crystal & space group & case & functional & remark & result \\
\hline
CoCr & No. 62 & - & LAK & - & DOS within ~0.2 eV of EF 1.132 states/eV per atom \\
NiPt2Co3Mn2 & No. 119 & - & r²SCAN & - & DOS within ~0.2 eV of EF 0.757 states/eV per atom; DOS spin polarization near EF -50.78 %; maximum spin magnetic moment on a single atom 3.765 μ_B \\
CoCuYP2 & No. 119 & - & PBEsol+SOC & - & DOS within ~0.2 eV of EF 0.328 states/eV per atom \\
ZrKCl3 & No. 194 & - & r²SCAN & doubtful & DOS within ~0.2 eV of EF 0.394 states/eV per atom \\
Ga2S2Te & No. 71 & - & r²SCAN & - & DOS within ~0.2 eV of EF 0.204 states/eV per atom \\
Sc5Sb4Se & No. 87 & - & r²SCAN & - & DOS within ~0.2 eV of EF 0.261 states/eV per atom; Hill shear modulus 44.95 GPa; Hill Young's modulus EH 111.8 GPa; C11 153.5 GPa; C12 40.59 GPa; C13 24.93 GPa \\
MoTi2 & No. 12 & - & PBEsol & - & DOS within ~0.2 eV of EF 1.170 states/eV per atom \\
CrFePt6 & P4/mmm & -1.6% biaxial strain in the (110) plane & v2-sregTM & - & DOS within ~0.2 eV of EF 1.044 states/eV per atom; DOS spin polarization near EF 27.82 %; maximum spin magnetic moment on a single atom 3.338 μ_B \\